compound  symmetry  system  method  result
Sr2Ni9Zn  Cmmm  -  DFT (r2SCAN)  heat of formation -0.02 eV per atom
BaZr(BO3)2  R-3c  -  hybrid DFT (HSE06)  computed direct gap Eg^dir 6.03 eV
K2MnV2O7  P-421m  -  r²SCAN+U  magnetic moment per atom 0.00 μB per atom
Pt2Si  I4/mmm  interstitial iron  DFT-LDA  E_bind (single Fe interstitial) -1.67 eV; ΔV on adding one Fe atom 5.4 Å³; change in total magnetization of the cell upon insertion of one Fe atom 1.58 μ_B
Rb2TiO3  Cmce  -  r²SCAN+rVV10  volume per atom 19.4 Å3/atom
Ca7Ti8SnO24  I-4m2  -  hybrid DFT (HSE06)  heat of formation -3.12 eV per atom
(211)-oriented PbPo2 surface  I4/mcm  -  r²SCAN+rVV10  surface formation energy 0.37 J m⁻²
Ba3Fe3NbSi2O14  P321  -  hybrid DFT (HSE06)  heat of formation -2.66 eV per atom
(211)-oriented V6CoSi surface  Pm-3  spin polarization neglected  DFT (r2SCAN)  surface formation energy 2.84 J m⁻²
HfZr2Al4C6  R-3m  -  DFT (r2SCAN)  heat of formation -0.59 eV per atom
(041)-oriented Hf3Pd3Al2 surface  Cmcm  -  DFT (r2SCAN)  work function 4.22 eV
orthorhombic SnWO4  -  -  derived from HSE06, and from the study of doping limits (r²SCAN, against HSE06's band edges)  energy span from the hole-doping limit to the electron-doping limit 0.86 eV
(201)-oriented Y4GeTe3 surface  Cmmm  -  r²SCAN+rVV10  work function 3.15 eV
Sr2PtTiO6  I4/m  interstitial Ni  r²SCAN, against HSE06's band edges  deepest defect transition level, from the nearer of the VBM and CBM 0.63 eV
CaPdIn  Pnma  -  RPBE  RPBE adsorption energy of H -0.18 eV
ordered Mg0.5Cd0.5O  R-3m  -  r²SCAN+rVV10, averaged at 300 K  average hole effective mass 1.33 m_e